Calculated properties

With r²SCAN, we obtain for In2Ga4AlP7 in Imm2 (-1% uniaxial strain along [100]) a low-frequency dielectric constant of 11.5. With LDA, we obtain for Ba<sub>2</sub>GaAl in R3m, #160 (remark: without LO-TO splitting) a highest-frequency Γ mode without LO–TO splitting of 320 cm-1. With PBEsol+D3(BJ), we obtain for SrCdAgSn<sub>2</sub> in I-4m2, #119 a mean density of states in a window of roughly ±0.2 eV centred on E<sub>F</sub> of 0.212 states/eV per atom. With r²SCAN, we obtain for Ca<sub>4</sub>Ag in I4/m, #87 a mean density of states in a window of roughly ±0.2 eV centred on E<sub>F</sub> of 0.911 states/eV per atom. Calculations on AuO in P4<sub>2</sub>/mmc, #131 with MACE-MPA-0 (machine-learned potential) yield a volume per atom of 15.3 Å³ per atom. Calculations on Ca<sub>2</sub>Zn<sub>4</sub>S<sub>5</sub>Se in P3m1, #156 with r²SCAN yield a volume per atom of 23.5 Å³ per atom. Calculations on Y<sub>2</sub>Rh<sub>3</sub>Cu in R-3m, #166 with LDA yield a mean density of states in a window of roughly ±0.2 eV centred on E<sub>F</sub> of 0.717 states/eV per atom. Calculations on W3Fe5 in P4/mmm (at 1.5 GPa) with GGA-PBEsol (remark: without LO-TO splitting) yield a highest-frequency Γ mode without LO–TO splitting of 279 cm-1. Calculations on CaRh<sub>3</sub>GaGe in P-6m2, #187 with r²SCAN yield a cell length a of 5.660 Å, a length of lattice vector c of 3.696 Å, a density of 7.953 g/cc, a mean nearest-neighbour distance of 2.597 Å and an average bond length from Ga to its 6 closest atoms of 2.474 Å. With r²SCAN, we obtain for KCe2FeO6 in R-3 an elastic stiffness c44 of 23.15 GPa, a largest single-site spin moment (m<sub>max</sub>) of 3.884 Bohr magnetons, a ν<sub>VRH</sub> of 0.279, a longitudinal wave speed c<sub>L</sub> in a polycrystal of 4.762 km/s, a transverse sound velocity v<sub>t</sub> of the polycrystalline aggregate of 2.636 km/s and a Debye temperature from elastic constants of 351.4 K. Calculations on In<sub>2</sub>Al<sub>2</sub>N<sub>3</sub>P in P3m1, #156 with HSE06 yield a mean density of states in a window of roughly ±0.2 eV centred on E<sub>F</sub> of 0.082 states/eV per atom. With GGA-PBEsol, we obtain for Mg<sub>2</sub>ZnO<sub>3</sub> in P4/nmm, #129 (remark: without LO-TO splitting) a highest-frequency Γ mode without LO–TO splitting of 633 cm-1.